DFT results

Formula & Symmetry & Theory & Result \\
\hline
ordered ZnSe$_{0.5}$S$_{0.5}$ & P3m1 & r2SCAN & second-order elastic constant C$_{11}$ 116 GPa; second-order elastic constant C$_{12}$ 53.1 GPa; second-order elastic constant C$_{13}$ 40.5 GPa; second-order elastic constant C$_{33}$ 139 GPa; second-order elastic constant C$_{44}$ 26.7 GPa; second-order elastic constant C$_{14}$ -0.8 GPa \\
MnGeS$_{3}$O$_{12}$ & R3c & r²SCAN+U and HSE06 & second-order elastic constant C$_{11}$ 90.7 GPa; second-order elastic constant C$_{12}$ 28.5 GPa; second-order elastic constant C$_{13}$ 80.2 GPa; second-order elastic constant C$_{33}$ 166 GPa; second-order elastic constant C$_{44}$ 55.1 GPa; second-order elastic constant C$_{14}$ -17.5 GPa \\
NO$_{3}$Br & P2$_{1}$2$_{1}$2$_{1}$ & r²SCAN+rVV10 and r²SCAN & second-order elastic constant C$_{44}$ 3.3 GPa; second-order elastic constant C$_{55}$ 3.7 GPa; second-order elastic constant C$_{66}$ 11.9 GPa \\
Fe3Al2Si3O12 & Cc & r²SCAN+U and HSE06 & second-order elastic constant C$_{11}$ 307 GPa; second-order elastic constant C$_{12}$ 114 GPa; second-order elastic constant C$_{13}$ 118 GPa; second-order elastic constant C$_{22}$ 312 GPa; second-order elastic constant C$_{23}$ 114 GPa; second-order elastic constant C$_{33}$ 308 GPa \\
Al$_{2}$PbO$_{4}$ & Ama2 & r2SCAN & second-order elastic constant C$_{44}$ 26.1 GPa; second-order elastic constant C$_{55}$ 48.2 GPa; second-order elastic constant C$_{66}$ 42.3 GPa \\
ordered Cd$_{0.25}$Zn$_{0.75}$O & Pmn2$_{1}$ & r2SCAN & second-order elastic constant C$_{11}$ 185 GPa; second-order elastic constant C$_{12}$ 122 GPa; second-order elastic constant C$_{13}$ 110 GPa; second-order elastic constant C$_{22}$ 184 GPa; second-order elastic constant C$_{23}$ 109 GPa; second-order elastic constant C$_{33}$ 192 GPa \\
Ba$_{4}$SbPO & I4mm & r²SCAN+rVV10 and r²SCAN & second-order elastic constant C$_{11}$ 66.9 GPa; second-order elastic constant C$_{12}$ 30.3 GPa; second-order elastic constant C$_{13}$ 24.3 GPa; second-order elastic constant C$_{33}$ 68.6 GPa; second-order elastic constant C$_{44}$ 17.3 GPa; second-order elastic constant C$_{66}$ 24.3 GPa \\
HgAg$_{2}$SiSeS$_{3}$ & Cm & r2SCAN & second-order elastic constant C$_{46}$ 0.3 GPa \\
ZnIn2GeO6 & R3 & r2SCAN & second-order elastic constant C$_{15}$ -2.7 GPa \\
ordered Na$_{0.25}$Li$_{0.75}$NH$_{2}$ & I$\bar{4}$ & r2SCAN & second-order elastic constant C$_{16}$ -1.3 GPa \\
SnCdAg$_{2}$S$_{4}$ & I$\bar{4}$2m & r²SCAN+rVV10 and r²SCAN & second-order elastic constant C$_{11}$ 69.9 GPa; second-order elastic constant C$_{12}$ 57.8 GPa; second-order elastic constant C$_{13}$ 55.6 GPa; second-order elastic constant C$_{33}$ 74.8 GPa; second-order elastic constant C$_{44}$ 16.4 GPa; second-order elastic constant C$_{66}$ 22.4 GPa \\
Al$_{2}$Ga$_{3}$P$_{3}$S$_{3}$ & Pmm2 & r2SCAN & second-order elastic constant C$_{11}$ 145 GPa; second-order elastic constant C$_{12}$ 13.4 GPa; second-order elastic constant C$_{13}$ 39.8 GPa; second-order elastic constant C$_{22}$ 123 GPa; second-order elastic constant C$_{23}$ 36.1 GPa; second-order elastic constant C$_{33}$ 91.5 GPa \\
CaLaAsTe & R3m & r²SCAN+rVV10 and r²SCAN & second-order elastic constant C$_{11}$ 97.7 GPa; second-order elastic constant C$_{12}$ 28.5 GPa; second-order elastic constant C$_{13}$ 35.1 GPa; second-order elastic constant C$_{33}$ 82.4 GPa; second-order elastic constant C$_{44}$ 39.6 GPa; second-order elastic constant C$_{14}$ 11.4 GPa \\
CdSeO$_{4}$ & Pmn2$_{1}$ & r2SCAN & second-order elastic constant C$_{11}$ 123 GPa; second-order elastic constant C$_{12}$ 48.3 GPa; second-order elastic constant C$_{13}$ 57.9 GPa; second-order elastic constant C$_{22}$ 74.9 GPa; second-order elastic constant C$_{23}$ 27.3 GPa; second-order elastic constant C$_{33}$ 88.7 GPa \\
LaCaPTe & R3m & r²SCAN+rVV10 and r²SCAN & second-order elastic constant C$_{11}$ 102 GPa; second-order elastic constant C$_{12}$ 30.5 GPa; second-order elastic constant C$_{13}$ 36.7 GPa; second-order elastic constant C$_{33}$ 87.5 GPa; second-order elastic constant C$_{44}$ 41.2 GPa; second-order elastic constant C$_{14}$ 11.2 GPa \\
NH4NaMnP2O7·3H2O & Cc & r²SCAN+U and HSE06 & second-order elastic constant C$_{44}$ 21.8 GPa; second-order elastic constant C$_{55}$ 28.3 GPa; second-order elastic constant C$_{66}$ 28.3 GPa; second-order elastic constant C$_{15}$ -2.5 GPa; second-order elastic constant C$_{25}$ -2.1 GPa; second-order elastic constant C$_{35}$ -0.6 GPa \\
SiO$_{2}$ & Cc & r2SCAN & second-order elastic constant C$_{11}$ 62.2 GPa; second-order elastic constant C$_{12}$ 8.7 GPa; second-order elastic constant C$_{13}$ 17.8 GPa; second-order elastic constant C$_{22}$ 64.0 GPa; second-order elastic constant C$_{23}$ -15.3 GPa; second-order elastic constant C$_{33}$ 63.7 GPa \\
SnCoNb half-Heusler & - & r2SCAN & second-order elastic constant C$_{11}$ 318 GPa; second-order elastic constant C$_{12}$ 95.1 GPa; second-order elastic constant C$_{44}$ 71.7 GPa \\
ordered Hg$_{0.5}$Zn$_{0.5}$S & Cm & r2SCAN & second-order elastic constant C$_{46}$ 7.5 GPa \\
HgAg$_{2}$SiTe$_{3}$Se & Cm & r²SCAN+rVV10 and r²SCAN & second-order elastic constant C$_{46}$ -1.1 GPa \\
ordered Mg$_{0.25}$Zn$_{0.75}$S & Pm & r2SCAN & second-order elastic constant C$_{11}$ 133 GPa; second-order elastic constant C$_{12}$ 44.5 GPa; second-order elastic constant C$_{13}$ 46.2 GPa; second-order elastic constant C$_{22}$ 116 GPa; second-order elastic constant C$_{23}$ 55.4 GPa; second-order elastic constant C$_{33}$ 115 GPa \\
Cr$_{2}$ScYO$_{6}$ & R3 & r²SCAN+U and HSE06 & second-order elastic constant C$_{15}$ -4.4 GPa \\
ZrSrGe$_{2}$O$_{7}$ & C2 & r2SCAN & second-order elastic constant C$_{46}$ 19.8 GPa \\
Na2In2SiS6 & Cc & r2SCAN & second-order elastic constant C$_{44}$ 9.2 GPa; second-order elastic constant C$_{55}$ 14.4 GPa; second-order elastic constant C$_{66}$ 14.8 GPa; second-order elastic constant C$_{15}$ -1.6 GPa; second-order elastic constant C$_{25}$ -0.3 GPa; second-order elastic constant C$_{35}$ -4.3 GPa \\
SeO$_{2}$ & P2$_{1}$2$_{1}$2$_{1}$ & r²SCAN+rVV10 and r²SCAN & second-order elastic constant C$_{11}$ 88.9 GPa; second-order elastic constant C$_{12}$ 0.1 GPa; second-order elastic constant C$_{13}$ 3.3 GPa; second-order elastic constant C$_{22}$ 33.6 GPa; second-order elastic constant C$_{23}$ 22.1 GPa; second-order elastic constant C$_{33}$ 69.7 GPa \\
Cs$_{3}$TaO$_{8}$ & I$\bar{4}$2m & r2SCAN & second-order elastic constant C$_{11}$ 65.3 GPa; second-order elastic constant C$_{12}$ 22.8 GPa; second-order elastic constant C$_{13}$ 15.9 GPa; second-order elastic constant C$_{33}$ 43.7 GPa; second-order elastic constant C$_{44}$ 8.7 GPa; second-order elastic constant C$_{66}$ 8.8 GPa \\
Be$_{3}$ZnSe$_{4}$ & P$\bar{4}$3m & r2SCAN & second-order elastic constant C$_{11}$ 121 GPa; second-order elastic constant C$_{12}$ 53.6 GPa; second-order elastic constant C$_{44}$ 59.4 GPa \\
In2V2O7 & Cm & r²SCAN+U and HSE06 & second-order elastic constant C$_{44}$ 51.0 GPa; second-order elastic constant C$_{55}$ 54.6 GPa; second-order elastic constant C$_{66}$ 48.3 GPa; second-order elastic constant C$_{15}$ -2.0 GPa; second-order elastic constant C$_{25}$ 21.2 GPa; second-order elastic constant C$_{35}$ -1.3 GPa \\
KSbB$_{2}$O$_{6}$ & Cc & r2SCAN & second-order elastic constant C$_{11}$ 73.1 GPa; second-order elastic constant C$_{12}$ 35.3 GPa; second-order elastic constant C$_{13}$ 76.7 GPa; second-order elastic constant C$_{22}$ 173 GPa; second-order elastic constant C$_{23}$ 20.6 GPa; second-order elastic constant C$_{33}$ 117 GPa \\
Y3NbO7 & C2221 & r2SCAN & second-order elastic constant C$_{11}$ 183 GPa; second-order elastic constant C$_{12}$ 76.4 GPa; second-order elastic constant C$_{13}$ 107 GPa; second-order elastic constant C$_{22}$ 292 GPa; second-order elastic constant C$_{23}$ 110 GPa; second-order elastic constant C$_{33}$ 308 GPa \\
Ga$_{8}$O$_{18}$B$_{4}$ & Cm & r2SCAN & second-order elastic constant C$_{44}$ 75.8 GPa; second-order elastic constant C$_{55}$ 75.9 GPa; second-order elastic constant C$_{66}$ 77.0 GPa; second-order elastic constant C$_{15}$ 0.3 GPa; second-order elastic constant C$_{25}$ 4.0 GPa; second-order elastic constant C$_{35}$ -0.2 GPa \\
plumboselite (Pb$_{3}$O$_{5}$Se) & - & r²SCAN+rVV10 and r²SCAN & second-order elastic constant C$_{11}$ 93.9 GPa; second-order elastic constant C$_{12}$ 32.4 GPa; second-order elastic constant C$_{13}$ 21.4 GPa; second-order elastic constant C$_{22}$ 46.2 GPa; second-order elastic constant C$_{23}$ 19.7 GPa; second-order elastic constant C$_{33}$ 86.5 GPa \\